First-principles data

[r2SCAN] rhombohedral ordered In1.5Ga1.5Se4 (R-3m), neutral Ga-on-Se antisite defect (Ga_Se) (next to 2 Ga and 2 In), supercell size: 28 atoms: N(E) within ~0.4 eV of E_F = 0.180 states/eV per atom
[r2SCAN] L10 manganese aluminum, Bi on the Mn site (Bi_Mn), substituted fraction x = 1/16: N(E) within ~0.4 eV of E_F = 0.528 states/eV per atom, spin polarisation in the vicinity of the Fermi level = -29.94 %, highest spin moment of any atom = 3.292 μ_B
[PBEsol] trigonal TaNb2Fe8Al (P3m1) (remark: doubtful): N(E) within ~0.4 eV of E_F = 1.199 states/eV per atom, spin polarisation in the vicinity of the Fermi level = -1.36 %, highest spin moment of any atom = 1.079 μ_B
[r2SCAN] trigonal Sc3Cu4Sn2 (P31m), Zn on the Cu site (Zn_Cu) (9-fold site), substituted fraction x = 1/12: N(E) within ~0.4 eV of E_F = 0.515 states/eV per atom
[PBEsol] γ'-molybdenum monocarbide, In on the Mo site (In_Mo) (site 1 of 2), substituted fraction x = 1/16: N(E) within ~0.4 eV of E_F = 0.427 states/eV per atom
[HSE06] monoclinic Ti2Pt6CuAg3 (Cm): N(E) within ~0.4 eV of E_F = 0.318 states/eV per atom, mixing energy relative to TiPt3Ag2 and TiPt3Cu2 in the Cmmm structure = 15.28 meV atom⁻¹
[PBEsol] tetragonal Ag2Fe2Rh8Al3Ga (I4/mmm): N(E) within ~0.4 eV of E_F = 0.607 states/eV per atom, spin polarisation in the vicinity of the Fermi level = -4.50 %, Hill-averaged shear modulus G_H = 75.66 GPa, aggregate Young's modulus Y (VRH) = 202.5 GPa, maximum zone-centre phonon frequency ω_max of the modelled cell = 328.8 cm-1, highest spin moment of any atom = 3.204 μ_B
[SCAN] tetragonal Nb4O5 (P42/nmc), N on the O site (N_O) (site 1 of 2), x_N = 10%: N(E) within ~0.4 eV of E_F = 0.355 states/eV per atom
[r2SCAN] rhombohedral Zr3Ag3S8 (R-3m), Li on the Ag site (Li_Ag) (6-fold site), substituted fraction x = 1/6: N(E) within ~0.4 eV of E_F = 0.210 states/eV per atom
[r²SCAN+SOC] orthorhombic LaPt4Zn (Cmmm), Hg on the Zn site (Hg_Zn), substituted fraction x = 1/6: N(E) within ~0.4 eV of E_F = 0.432 states/eV per atom
[PBEsol] monoclinic AgPd2AuO4 (P2/m), neutral Ag-on-Pd antisite defect (Ag_Pd) (6-fold site), supercell size: 24 atoms: N(E) within ~0.4 eV of E_F = 0.395 states/eV per atom
[PBEsol] FeIrGa (P-62m): N(E) within ~0.4 eV of E_F = 0.653 states/eV per atom, spin polarisation in the vicinity of the Fermi level = -27.44 %, highest spin moment of any atom = 2.757 μ_B
[HSE06] Hf4Ru7Si6 (Im-3m): N(E) within ~0.4 eV of E_F = 0.234 states/eV per atom
[PBEsol] triclinic Pd13Sn2 (P-1): N(E) within ~0.4 eV of E_F = 1.004 states/eV per atom, Hill-averaged shear modulus G_H = 53.69 GPa, aggregate Young's modulus Y (VRH) = 147.3 GPa, Hill-averaged Poisson ratio = 0.372, v_L (polycrystal) = 4.715 km s⁻¹, transverse wave speed c_T in a polycrystalline solid = 2.126 km s⁻¹
[TM] tetragonal TiTaC2 (P4mm): N(E) within ~0.4 eV of E_F = 0.283 states/eV per atom
[HSE06] rhombohedral Ca2LaAl9 (R-3m), Sr on the Ca site (Sr_Ca), substituted fraction x = 1/8: N(E) within ~0.4 eV of E_F = 0.366 states/eV per atom
[r2SCAN] YGa2Sb (P4/mmm), neutral Y-on-Sb antisite, 32-atom cell: N(E) within ~0.4 eV of E_F = 0.411 states/eV per atom
[HSE06] tetragonal Hf5Zr2N7 (I4/mmm): N(E) within ~0.4 eV of E_F = 0.264 states/eV per atom
[PBEsol] tetragonal LaYAl2 (P4/mmm): N(E) within ~0.4 eV of E_F = 0.504 states/eV per atom
[HISS] B4NP2As (Cm): N(E) within ~0.4 eV of E_F = 0.011 states/eV per atom
[LDA] cubic Laves phase YCo2, Hf on the Y site (Hf_Y), substituted fraction x = 1/8: N(E) within ~0.4 eV of E_F = 1.373 states/eV per atom, spin polarisation in the vicinity of the Fermi level = -39.81 %, total magnetization of the cell = 11.03 μ_B, highest spin moment of any atom = 0.830 μ_B
[r2SCAN] orthorhombic Hf2ZrIrAu2Al3 (Amm2), Na on the Zr site (Na_Zr), substituted fraction x = 1/4: N(E) within ~0.4 eV of E_F = 0.491 states/eV per atom
[PBEsol] tetragonal RuCo2Cu (P4/mmm), neutral Co-on-Ru antisite defect (Co_Ru), supercell size: 32 atoms: N(E) within ~0.4 eV of E_F = 1.237 states/eV per atom, spin polarisation in the vicinity of the Fermi level = -35.14 %, total magnetization of the cell = 37.36 μ_B, highest spin moment of any atom = 1.785 μ_B
[r²SCAN+rVV10] Zr2NbSi2 (P4/mbm), Mn substituting for Nb, 1 in 6: N(E) within ~0.4 eV of E_F = 0.470 states/eV per atom, spin polarisation in the vicinity of the Fermi level = -3.19 %, total magnetization of the cell = 3.379 μ_B, highest spin moment of any atom = 3.890 μ_B